According to PBE, Zn2SSe in P-4m2 (+3% biaxial strain in the (001) plane) has a lattice constant a of 4.073 Å, a lattice constant c of 5.394 Å, a density of 4.487 g/cm³, a mean distance to the nearest neighbour of 2.423 Å, a shortest distance from Se to its first shell of neighbours of 2.482 Å and a longest distance from Se to its first shell of neighbours of 2.482 Å.

According to r²SCAN+D3(BJ), SnZnO2 in No. 99 (at a pressure of 0.5 GPa) has a lattice constant a of 3.869 Å, a lattice constant c of 13.09 Å, a density of 5.494 g/cm³, a mean distance to the nearest neighbour of 2.093 Å, a shortest distance from Sn to its first shell of neighbours of 2.211 Å and a longest distance from Sn to its first shell of neighbours of 2.244 Å.

At the PBEsol level, K2W3O9 in No. 164 shows a lattice constant a of 5.493 Å, a lattice constant c of 6.732 Å, a density of 7.304 g/cm³, a mean distance to the nearest neighbour of 2.050 Å, a shortest distance from O to its first shell of neighbours of 1.929 Å and a longest distance from O to its first shell of neighbours of 1.956 Å.

According to PBE, Sc6InN7 in No. 71 has a lattice constant a of 3.220 Å, a lattice constant b of 4.547 Å, a lattice constant c of 22.48 Å, a density of 4.870 g/cm³ and a mean distance to the nearest neighbour of 2.247 Å.

According to PBE, RhPtPb4 in No. 67 has a lattice constant a of 5.899 Å, a lattice constant b of 9.814 Å, a lattice constant c of 9.829 Å, a density of 13.15 g/cm³, a mean distance to the nearest neighbour of 2.951 Å and a shortest distance from Pt to its first shell of neighbours of 2.950 Å.

According to PBE, Zr4CdAlC2 in No. 187 ((0001) in-plane biaxial strain of -0.75%) has a lattice constant a of 3.296 Å, a lattice constant c of 15.02 Å, a density of 6.207 g/cm³, a mean distance to the nearest neighbour of 2.495 Å, a shortest distance from Cd to its first shell of neighbours of 3.219 Å and a longest distance from Cd to its first shell of neighbours of 3.296 Å.

According to PBEsol, W3MoO12 in I4mm (+1% biaxial strain in the (001) plane) has a lattice constant a of 7.600 Å, a lattice constant c of 7.813 Å, a density of 6.178 g/cm³, a mean distance to the nearest neighbour of 1.837 Å, a shortest distance from W to its first shell of neighbours of 1.759 Å and a longest distance from W to its first shell of neighbours of 1.917 Å.

At the PBE+D3(BJ) level, TaWS4 in No. 187 shows a lattice constant a of 3.228 Å, a lattice constant c of 12.03 Å, a density of 7.544 g/cm³ and a mean distance to the nearest neighbour of 2.436 Å.

At the PBE+U level, Ca5TiMn4O15 in No. 25 shows a lattice constant a of 3.778 Å, a lattice constant b of 18.92 Å and a lattice constant c of 3.952 Å.

At the PBE level, InBSb2 in No. 115 ((001) in-plane biaxial strain of +1%) shows a lattice constant a of 4.151 Å, a lattice constant c of 6.215 Å, a density of 5.723 g/cm³, a mean distance to the nearest neighbour of 2.509 Å, a shortest distance from Sb to its first shell of neighbours of 2.412 Å and a longest distance from Sb to its first shell of neighbours of 2.412 Å.

At the LDA level, Bi2TiAlO6 in No. 87 (at a pressure of 12 GPa) shows a lattice constant a of 5.232 Å, a lattice constant c of 7.704 Å, a density of 9.273 g/cm³ and a mean distance to the nearest neighbour of 1.981 Å.

At the PBE level, SnGeO4 in Cmmm (-2% biaxial strain in the (001) plane) shows a lattice constant a of 6.396 Å, a lattice constant b of 6.512 Å, a lattice constant c of 3.132 Å, a density of 6.500 g/cm³, a mean distance to the nearest neighbour of 1.933 Å and a shortest distance from O to its first shell of neighbours of 1.869 Å.